At the r2SCAN level, the fcc Rh(111) / Al-terminated θ-CuAl2(110) junction (bottom-to-top order, commensurate at 3:1 surface unit cells, ≤2.6% strain, close-packed directions aligned) (remark: an idealized interface) shows a net Bader charge per area of the lower Rh of -8.5 e/nm² and a net Bader charge per area of the upper CuAl2 of 8.5 e/nm².
According to r2SCAN, the fcc Rh(111) / C40 NbSi2(0001) junction (listed from the bottom up, matched at 3:1 surface cells, strained by up to 1.5%, close-packed rows parallel) (remark: an idealized interface) has a net Bader charge per area of the lower Rh of -6.4 e/nm² and a net Bader charge per area of the upper NbSi2 of 6.4 e/nm².
According to r2SCAN, the fcc Rh(111) / 4 atomic planes of CsCl-type NiAl(110) / fcc Rh(111) junction (listed from the bottom up, matched at 13:7:13 surface cells, strained by up to 1%, close-packed rows parallel, the two leads twinned) (remark: an idealized interface) has a net Bader charge per area of the lower Rh of -6.8 e/nm², a net Bader charge per area of the NiAl of 13.5 e/nm² and a net Bader charge per area of the upper Rh of -6.8 e/nm².
At the r2SCAN level, the fcc Rh(111) / 1 atomic plane of bcc W(110) / fcc Rh(111) junction (stacking sequence from the bottom, 6:5:6 surface-cell match, coherency strain at most 2.6%, relative azimuthal rotation of close-packed rows between neighbours 19° then 19°, twin relationship between the leads) (remark: an idealized interface; a layer is distorted or partly rebuilt) shows a net Bader charge per area of the lower Rh of -4.5 e/nm², a net Bader charge per area of the W of 9.0 e/nm² and a net Bader charge per area of the upper Rh of -4.5 e/nm².